Simulation summary

Task: estimate the revPBE result for the (001) surface of Co (Fm-3m) (6.9 Å film).
Answer: DOS near E_F (about ±0.2 eV) 1.165 states/eV per atom, spin polarisation of the electronic states near the Fermi level -76.02 % and maximum spin magnetic moment on a single atom 1.825 μ_B